Calculated properties

| Crystal | Space group | System | Theory | Result |
|---|---|---|---|---|
| YPt2Al | P6_3/mmc, no. 194 | - | DFT-PBEsol | density of states within about 0.2 eV of the Fermi level 0.502 states/eV per atom; shear modulus (Hill average) 52.56 GPa; Young's modulus (Hill average) 140.5 GPa; elastic constant C11 219.9 GPa; elastic constant C12 133.7 GPa; elastic constant C13 97.11 GPa |
| Ca6NiSb2 | P-62m, no. 189 | (10-10)-oriented surface, 7.1 Å film | DFT (LDA) | density of states within about 0.2 eV of the Fermi level 0.595 states/eV per atom |